## AlB5N3P3 (Amm2), at 3 GPa
PBE+D3(BJ) results
computed E$_{gap}$: 0.00 eV

## SiPBr (Ima2), uniaxial [001] strain of +3%
r²SCAN+D3(BJ) results
computed E$_{gap}$: 1.17 eV